## ZrTi4V2N7 (space group #160)
LDA results
remark: doubtful: it includes the strain energy of another functional's geometry
E_form: -1.9 eV/atom

## ordered Cd0.5Zn0.5S (space group #156)
PET-OMat-S+D3(BJ) (machine-learned potential) results
E_form: -0.7 eV/atom

## InSc3AlN5 (space group #8)
GGA-PBEsol results
E_form: -1.4 eV/atom

## PrAlSn (space group #109)
GGA-PBE results
E_form: -0.5 eV/atom

## KScZr2O6 (space group I-42m)
MACE-MPA-0 (machine-learned potential) results
E_form: -3.1 eV/atom

## RbAu3Se2 (space group #164)
GGA-PBE results
E_form: -0.5 eV/atom

## K2Ni3MnF12 (space group #166)
PBE+U results
E_form: -2.6 eV/atom

## PdPtSbCd (space group #156)
GGA-PBE results
E_form: -0.3 eV/atom

## Ge2Al2S5 (space group #164)
RPBE results
remark: doubtful: it includes the strain energy of another functional's geometry
E_form: -0.5 eV/atom

## Ba2LaAg5S6 (space group C2/m)
MS2 results
remark: doubtful: it includes the strain energy of another functional's geometry
E_form: -1.1 eV/atom

## CaCO3 (space group #62)
r2SCAN+D3(BJ) results
remark: doubtful: it includes the strain energy of another functional's geometry
E_form: -2.5 eV/atom
measured: formation enthalpy -1207 kJ/mol, or -2.502 eV/atom (orthorhombic)

## PdCoB2 (space group #119)
r²SCAN results
remark: doubtful: it includes the strain energy of another functional's geometry
E_form: -0.1 eV/atom

## Y4PO4Cl (space group #10)
GGA-PBE results
E_form: -3.0 eV/atom

## Ba3TaTi2O9 (space group #123)
revPBE results
remark: doubtful: it includes the strain energy of another functional's geometry
E_form: -3.0 eV/atom

## α-PbO2-type SnO2
GGA-PBE results
E_form: -1.6 eV/atom
measured: SnO2 (tetragonal, P42/mnm): formation enthalpy -581 kJ/mol, or -2.01 eV/atom (293 K)

## ZnAuGe2 (space group #31)
GGA-PBE results
E_form: 0.1 eV/atom